Computed values

| crystal | space group | case | theory | remark | result |
|---|---|---|---|---|---|
| amorphous In-Ga-Zn oxide (In:Ga:Zn = 2:1:2) | - | Ga atom (bonded to 4 O at 1.80 to 1.89 Å) (the 3rd highest in coupling of 3 such), defect-free, quenched sample 6 | r2SCAN | such values missed their lab check; a learned potential made the glass | ⁷¹Ga quadrupole coupling C_Q (eQV_zz/h) 10.4 MHz; EFG tensor asymmetry 0.83 |
| silicon oxycarbide (amorphous, 9 at% C, 0 at% H, model formula Si42C10O64) | - | reaction Si-C + HCl → Si-Cl + H-C of one molecule with one Si-C bond, local environment of one typical 1.89 Å bond: 2 O and 2 C around the attacked Si, 4 Si around the leaving C, whose remaining bonds make 82°, 112° and 120° with that bond | r2SCAN+rVV10 | the glass is a bond-switching model | zero-point contribution to the precursor-state energy (referenced to the gas-phase molecule and pristine glass) 0.05 eV; ZPE of the transition state minus that of the free gas and the empty glass -0.02 eV; change in zero-point energy on reaction (from the free molecule and the empty glass) 0.16 eV |
| alpha-Al2O3 | R-3c | Si on Al's site next to interstitial H, net spin 1 μB at charge -1 and 0 μB at charge -2, in a metastable form at charge -2 | HISS | such values missed their lab check | photoluminescence linewidth at 0 K for recombination of a valence-band hole with the defect in charge state -2 0.85 eV |
| diamond-cubic Ge | - | Ag at a substitutional site (AgGe), most stable configuration of each charge state | r2SCAN | the spin is unsure | lowest principal value of the force dipole tensor at defect charge q = -1, Fermi level at the top of the valence band (positive when it dilates the crystal) -4.9 eV; median eigenvalue of P_ij for q = -1 and E_F = E_v (positive = lattice expansion) 6.1 eV; maximum principal elastic dipole, charge -1, E_F − E_VBM = 0 (positive for expansion) 6.1 eV |